{"compound": "SnSi2", "space_group": "I41/amd, no. 141", "system": "(101) slab, 4.0 Å thick hydrogen-passivated film", "method": "PBE", "electron affinity [eV]": 3.5}
{"compound": "lithium bismuthide (Li3Bi)", "system": "(0001) slab, t ≈ 8 Å, outermost Li atoms replaced with Na", "method": "r2SCAN", "electron affinity [eV]": 1.5}
{"compound": "lithium aluminum disulfide (LiAlS2)", "space_group": "R3m, no. 160", "system": "(11-20) slab, 5.6 Å thick", "method": "PBEsol", "electron affinity [eV]": 4.2}
{"compound": "cadmium selenide (CdSe)", "system": "(10-10) slab, thickness ≈ 11 Å", "method": "LDA", "electron affinity [eV]": 4.7}
{"compound": "BiSb3S3Te3", "space_group": "Cm, no. 8", "system": "atomically thin sheet, 1L", "method": "PBEsol+D3(BJ)", "remark": "doubtful", "electron affinity [eV]": 4.9}
{"compound": "GaAlNP", "space_group": "R3m, no. 160", "system": "(11-20) slab, 7.0 Å thick", "method": "r2SCAN", "electron affinity [eV]": 4.1}
{"compound": "wurtzite AlSb", "space_group": "P63mc", "system": "(10-10) surface, 11.3 Å film", "method": "PBE0@PBE", "electron affinity [eV]": 3.3, "experimental value": "AlSb (zincblende, F-43m): electron affinity 3.64 eV (298 K)"}
{"compound": "PdTeSe", "space_group": "P3m1", "system": "(11-20) surface, 3.9 Å film", "method": "PBE", "electron affinity [eV]": 4.1}
{"compound": "Ca3SSe2", "space_group": "P-6m2", "system": "(11-20) surface, 10.2 Å film", "method": "r2SCAN+rVV10", "electron affinity [eV]": 2.3}
{"compound": "carbon (C)", "system": "substitutional oxygen in a sheet, on 1 of 32 sublattice sites", "method": "PBEsol", "electron affinity [eV]": 3.6}
{"compound": "Hf2SSe3", "space_group": "P-3m1, no. 164", "system": "atomically thin sheet, N = 2 layers", "method": "HSE06@PBE", "electron affinity [eV]": 4.7}
{"compound": "lonsdaleite silicon", "system": "(11-20) slab, 3.8 Å thick hydrogen-passivated film", "method": "PBE", "electron affinity [eV]": 2.6}
{"compound": "GeBi2Se2Te2", "space_group": "R3m", "system": "sheet, 1 layer", "method": "r2SCAN+rVV10", "remark": "doubtful", "electron affinity [eV]": 5.5}
{"compound": "CdZnO2", "space_group": "R3m", "system": "(11-20) surface, 6.7 Å film", "method": "PBEsol", "electron affinity [eV]": 4.9}
{"compound": "SnBiInTe4", "space_group": "R3m, no. 160", "system": "atomically thin sheet, 1L", "method": "LDA", "remark": "doubtful", "electron affinity [eV]": 4.7}
{"compound": "PbCdTe2", "space_group": "R-3m", "system": "(11-20) surface, 4.4 Å film", "method": "LDA", "electron affinity [eV]": 4.1}
{"compound": "bulk Janus 3R-MoSSe", "system": "atomically thin sheet, N = 2 layers", "method": "PBE+D3(BJ)", "remark": "doubtful", "electron affinity [eV]": 3.6}
{"compound": "chalcopyrite CdGeAs2", "space_group": "I-42d", "system": "(110) surface, 16.8 Å film", "method": "PBE", "electron affinity [eV]": 4.3}
{"compound": "Al6C3SeS2", "system": "(10-10) slab, ~10 Å thick ({11-20} of the parent hexagonal lattice)", "method": "PBE", "electron affinity [eV]": 3.2}
{"compound": "Mg2ZnCl6", "space_group": "C2/m, no. 12", "system": "atomically thin sheet, 1L", "method": "LDA", "electron affinity [eV]": 3.2}
{"compound": "phenacite-type germanium nitride", "system": "(0001) slab, 6.2 Å thick", "method": "SCAN", "electron affinity [eV]": 5.0}
{"compound": "GaInAlN3", "space_group": "C2/m, no. 12", "system": "(100) slab, 15.0 Å thick", "method": "PBEsol", "electron affinity [eV]": 6.5}
{"compound": "BN", "space_group": "Fmm2", "system": "sheet, 2 layers", "method": "revPBE", "electron affinity [eV]": 1.5, "experimental value": "BN (cubic, F-43m): electron affinity -0.3 eV"}
{"compound": "cesium chloride (CsCl)", "space_group": "Pm-3m, no. 221", "system": "(110) slab, 8.4 Å thick", "method": "r2SCAN", "electron affinity [eV]": 0.5}